At the PET-OMAD-S (machine-learned potential) level, Ga<sub>2</sub>AlPBi<sub>2</sub> [Imm2, no. 44] (remark: metallic, and in good metals electrons carry most of the heat; the lattice part leaves out scattering by electrons, so may be too high) shows a lowest Γ-point phonon frequency excluding acoustic modes (imaginary reported as negative) of 33.39 1/cm, a Tr(κ<sub>L</sub>)/3 at room temperature of 4.689 W/(m K) and an average κ<sub>L</sub> at room temperature (isotopically pure) of 4.702 W/(m K). According to PBEsol, the magnesium cadmium zinc sulfide MgCdZn<sub>3</sub>S<sub>5</sub> [R3m, no. 160] has a directional harmonic mean hole mass ⟨1/m<sub>h</sub>*⟩⁻¹ of 0.497 m₀, a G<sub>Hill</sub> of 24.83 GPa, an isotropic Young's modulus in the Voigt–Reuss–Hill (VRH) scheme of 66.53 GPa, a C<sub>11</sub> of 108.5 GPa and a C<sub>12</sub> of 49.45 GPa. According to optB88-vdW, Ba2GaTaO6 [Fm-3m] (remark: doubtful) has an average electron effective mass of 1.25 m₀. According to DD-PBE0, Na2CdSTe [Cm] has a calculated band gap of 2.46 eV.